DFT results

HSE06 on r2SCAN geometries run on a-InGaZnO4 cooled at a rate of 270 × 10¹² K/s, Ga atom (neighbours O at 1.83, 1.85, 1.86 and 1.89 Å; nearest metal In at 3.00 Å; 3.92 Å from the defect) at an O vacancy holding one H (charge 0; as H on metal; the missing O was bonded to 2 In, 1 Ga and 1 Zn; nearest metals Ga at 1.8 Å, Zn at 2.0 Å, In at 2.3 Å, In at 3.6 Å and In at 3.7 Å) (remark: a learned potential made the glass; this form is never the stable one in HSE06) finished: N_s↑ − N_s↓ in the atom's PAW sphere = 0.003 electrons, p contribution to the atom's net spin in its projector augmented-wave (PAW) sphere = 0.002 electrons, n_d↑ − n_d↓ in the atom's PAW sphere = 0.002 electrons
r2SCAN run on amorphous In-Ga-Zn oxide (In:Ga:Zn = 2:3:1), In atom (neighbours O at 2.08, 2.09, 2.10 and 2.18 Å; nearest metal Ga at 2.96 Å; 1.67 Å from the defect) with the most spin in its sphere at an O vacancy with one H 4.0 Å away (charge 0; as H on metal; the missing O was bonded to 2 In and 2 Ga; the metals nearest to the vacant site are In at 1.7 Å, Zn at 1.8 Å, Ga at 2.2 Å, Ga at 3.2 Å and Ga at 3.6 Å) (remark: a learned potential made the glass; it may ionize in a larger cell; this form is never the stable one in HSE06) finished: N_s↑ − N_s↓ in the atom's PAW sphere = 0.054 electrons, p contribution to the atom's net spin in its projector augmented-wave (PAW) sphere = 0.057 electrons, n_d↑ − n_d↓ in the atom's PAW sphere = 0.018 electrons
r2SCAN run on Ga2O3 (amorphous), Ga atom (neighbours O at 1.84, 1.85, 1.89 and 1.91 Å; nearest metal Ga at 3.01 Å; 4.41 Å from the defect) at an O vacancy with one H 2.5 Å away (charge 0; as H on metal; the missing O was bonded to 3 Ga; the metals nearest to the vacant site are Ga at 1.8 Å, Ga at 1.8 Å, Ga at 2.5 Å, Ga at 3.1 Å and Ga at 3.4 Å) (remark: a learned potential made the glass; this form is never the stable one in HSE06) finished: N_s↑ − N_s↓ in the atom's PAW sphere = 0.005 electrons, p contribution to the atom's net spin in its projector augmented-wave (PAW) sphere = 0.005 electrons, n_d↑ − n_d↓ in the atom's PAW sphere = 0.001 electrons
LAK on r2SCAN geometries run on gallium zinc oxide (amorphous, 2 Ga per 1 Zn), Zn atom (neighbours O at 1.87, 1.95, 1.97 and 2.04 Å; nearest metal Ga at 2.95 Å; 4.42 Å from the defect) at an O vacancy holding one H (charge 0; as H on metal; the missing O was bonded to 3 Ga; nearest metals Ga at 1.7 Å, Ga at 2.0 Å, Ga at 2.0 Å, Zn at 3.5 Å and Ga at 3.5 Å) (remark: a learned potential made the glass; this form is never the stable one in HSE06) finished: N_s↑ − N_s↓ in the atom's PAW sphere = 0.004 electrons, p contribution to the atom's net spin in its projector augmented-wave (PAW) sphere = 0.003 electrons, n_d↑ − n_d↓ in the atom's PAW sphere = 0.001 electrons